Computed values

crystal; system; theory; remark; energy offset from the mean O site, q = +1 [eV]
hydrogen interstitial (H_i) in a-In-Sn-Zn-O with In:Sn:Zn = 1:1:1; averaged over O sites coordinated by 1 In, 1 Sn and 2 Zn; r2SCAN; "a learned potential made the glass; not checked against measurements"; -0.08